Calculated properties

Q: What does PET-OMat-S (machine-learned potential) give for Zn substituting for Al (site 1 of 3) in HfAl3 (space group C2/m) (1 in 24)?
A: The substitution energy is 0.15 eV.

Q: What does LDA give for a neutral vacancy on the Ca sublattice (3-fold site) in orthorhombic dicalcium silicide (space group Pnma, orthorhombic) (supercell of 24 atoms) (remark: doubtful: the moment doesn't fit the electron count, so bands are partly filled on this k-mesh)?
A: The total spin magnetic moment of the cell is 0.926 Bohr magnetons and the max. atomic spin moment m_s is 0.194 Bohr magnetons.

Q: What does r2SCAN give for As substituting for S (next to 3 Cd and 1 Hg) in Cd1 Hg1 S2 (space group R3m, rhombohedral) (on 1 of 14 sublattice sites) (remark: doubtful)?
A: The total spin magnetic moment of the cell is 0.249 Bohr magnetons and the max. atomic spin moment m_s is 0.053 Bohr magnetons.

Q: What does PBEsol give for the (11-20) surface of AlYO3 (space group P3m1) (9.9 Å film)?
A: The conduction band minimum below the vacuum level is 2.60 eV.

Q: What does PBEsol give for the (010) face of Al1 Ga1 In1 Sb3 (space group Cm, monoclinic) (film 13.3 angstroms in thickness)?
A: The conduction band minimum below the vacuum level is 4.02 eV.

Q: What does LDA give for a neutral Nb vacancy (site 2 of 2) in Nb2WMoS8 (space group Pmm2) (24-atom cell)?
A: The density of states N(E) averaged over approximately E_F ± 0.4 eV is 0.284 states/eV per atom.

Task: estimate the r2SCAN result for HfZr3TiN5 (space group R3m).
Answer: density of states N(E) averaged over approximately E_F ± 0.4 eV 0.340 states/eV per atom

Q: What does LDA give for Sb substituting for Mg (site 1 of 3) in Mg1 O2 Zn1 (space group P3m1, trigonal) (on 1 of 9 sublattice sites) (remark: doubtful)?
A: The total spin magnetic moment of the cell is 0.395 Bohr magnetons and the max. atomic spin moment m_s is 0.074 Bohr magnetons.

Q: What does PBEsol give for the (010) face of Mo1 Ta1 W1 (space group Fmm2, orthorhombic) (film 9.1 angstroms in thickness)?
A: The mean NN distance is 2.706 Å, the geometric slab thickness excluding atomic radii is 6.897 Å and the shortest interatomic distance is 2.676 Å.

Q: What does r2SCAN give for the (010) surface of SnGeTe2 (space group Cm) (6.4 Å film)?
A: The conduction band minimum below the vacuum level is 4.19 eV.

Task: estimate the PBE result for As substituting for S in Pd1 S1 Se1 (space group P21/c, monoclinic) (on 1 of 8 sublattice sites).
Answer: calculated energy of the lowest unoccupied state relative to the highest occupied state 0.000 eV

Task: estimate the PET-MAD-S 1.6 (machine-learned potential) result for neutral antisite Se on the Nb sublattice in a sheet of Nb1 S1 Se1 (36-atom simulation cell, with respect to the elemental phases).
Answer: energy of formation 4.30 eV

Task: estimate the HSE06 result for the (100) face of hafnium orthosilicate (HfSiO4) (space group P-421m, tetragonal) (film 6.7 angstroms in thickness).
Answer: calculated minimum direct energy gap 5.144 eV

Task: estimate the HSE03 result for K3 Na1 O8 Se1 Te1 (space group P3m1, trigonal) (remark: doubtful: it includes the strain energy of another functional's geometry).
Answer: alloy formation enthalpy from the P-3m1 parent compounds K3NaSe2O8 and K3NaTe2O8 5.375 meV/atom

In the lab, AgO4I (I41/a) shows a band gap of 1.69 eV (direct).
Q: What does LDA give for scheelite-type AgO4I?
A: The calculated bandgap energy is 0.00 eV.

Task: estimate the LAK result for Sb substituting for Ge in a sheet of GeCrTe3 (1 in 6).
Answer: total spin magnetic moment of the cell 17 Bohr magnetons and max. atomic spin moment m_s 3.198 Bohr magnetons

Task: estimate the PBE+D3(BJ) result for As1 Ga1 In1 N1 (space group P3m1, trigonal).
Answer: density of states N(E) averaged over approximately E_F ± 0.4 eV 0.308 states/eV per atom

Q: What does optB86b-vdW give for a (100) film of TaGa3 (about 10 Å thick)?
A: The electron work function is 4.61 eV.

Q: What does PBE+D3(BJ) give for ScBiSb2Te6 (space group Pm)?
A: The average distance from Bi to its 6 nearest neighbors is 3.159 Å and the average distance from Sc to its 6 nearest neighbors is 2.938 Å.

Q: What does SevenNet-0 (machine-learned potential) give for the (100) face of TiAl3-type TaPd3 (film 5.9 angstroms in thickness)?
A: The E_surf is 1.67 J/m2.

Q: What does PBEsol give for the (010) face of Sn2 V1 (space group Fddd, orthorhombic) (film 4.7 angstroms in thickness)?
A: The E_surf is 0.97 J/m2.

Task: estimate the PBE result for Pd1 Pt1 (space group I41/amd, tetragonal).
Answer: density of states N(E) averaged over approximately E_F ± 0.2 eV 2.003 states/eV per atom and mean Fermi speed 2.625 10⁵ m/s

Task: estimate the PBE result for Ti2CO (space group R-3m).
Answer: density of states N(E) averaged over approximately E_F ± 0.4 eV 0.395 states/eV per atom

As measured, the (0001) surface of Ti (P63/mmc) has a work function of 4.45 eV (hcp, (0001) face).
Q: What does LDA give for the (0001) surface of alpha-Ti (space group P63/mmc) (18.6 Å film)?
A: The electron work function is 4.58 eV.